Computed values

* clean RuAl(110), surface Ru atom (bonded to 6 Al and 4 Ru, and to Cl of the adsorbate; 0.1 Å above the adsorbate-free surface's top heavy atom; one of 3 alike) beside reacted GaCl3 (split into ClGa (on Ru) and 2 × Cl (on Al and Ru)), adsorbed at an areal density of 1.00/nm²: r2SCAN ΔSCF on r2SCAN+rVV10 geometries (remark: its lab check passed, but had no case like this; other products may be lower) ΔE$_{B}$(Ru 3d5/2) relative to the substrate line -0.02 eV, ΔBE_initial(Ru 3d5/2) vs. substrate peak 0.12 eV, final-state contribution to the Ru 3d5/2 core-level shift relative to the substrate peak -0.14 eV